First-principles data

formula & symmetry & system & method & remark & energy relative to the ordered I$\bar{4}$2d structure [meV per atom] \\
\hline
CdSiAs$_2$ & Pmn2$_1$ & - & r²SCAN & doubtful: it includes the strain energy of another functional's geometry & 92.06 \\
NiGaSe2 & Pmn21 & - & MACE-MPA-0 (machine-learned potential) & - & 38.67 \\
Ga$_2$AsSb & Amm2 & - & HSE06 & doubtful: it includes the strain energy of another functional's geometry & 14.39 \\
Hf$_2$Pt$_2$GaBi & Pmn2$_1$ & - & PBEsol & - & 3.931 \\
CuAlS$_2$ & Pmn2$_1$ & - & HSE06 & doubtful: it includes the strain energy of another functional's geometry & 108.7 \\
AgAlTe$_2$ & Cm & - & MACE-MPA-0 (machine-learned potential) & - & 117.4 \\
In$_2$SnSe & Pmn2$_1$ & - & MACE-MPA-0 (machine-learned potential) & - & 28.99 \\
Ta$_2$Co$_2$AlAs & Pmn2$_1$ & - & HSE06 & - & 12.09 \\
AgGaSe$_2$ & Aem2 & - & PBEsol & - & 40.46 \\
LiGaS2 & P-4m2 & - & SOGGA & - & 18.64 \\
AgAlS$_2$ & Aem2 & - & LDA & doubtful: it includes the strain energy of another functional's geometry & 65.80 \\
Ga$_2$SiSe & Pmm2 & - & vdW-DF-cx & - & 14.47 \\
Mg2STe & Cm & - & r²SCAN & - & 42.37 \\
LiAlO$_2$ & I$\bar{4}$2d & atomic ordering with I$\bar{4}$ symmetry & RPA@r2SCAN & - & -0.003 \\
CdSnP$_2$ & Pmn2$_1$ & - & HSE06 & doubtful: it includes the strain energy of another functional's geometry & 66.26 \\
ZnSnAs2 & Pmm2 & - & LDA & doubtful: it includes the strain energy of another functional's geometry & 2.635 \\